According to transition-state theory on optB88-vdW//r2SCAN+rVV10 (no better than guessing on published processes), the initial uptake of (cyclopentadienyl)tris(dimethylamido)hafnium with no inhibitor on Ru(0001), with a full layer of H in fcc hollows versus amorphous SiO2 with 4.1 OH per nm² (precursor at 10 Pa) (remark: r2SCAN+rVV10 missed its lab check on sticking probabilities; first steps on ideal surfaces, not a film's selectivity; one patch of a glass that a learned potential made; the slab has a lower form; this approach missed its lab check on selectivity; uptake on H-covered Ru is rough) has a log10 of the uptake rate on H-covered Ru over that on SiO2 (150 °C) of -8.1, a log10 of the uptake rate on H-covered Ru over that on SiO2 (250 °C) of -7.7 and a log10 of the uptake rate on H-covered Ru over that on SiO2 (350 °C) of -7.3.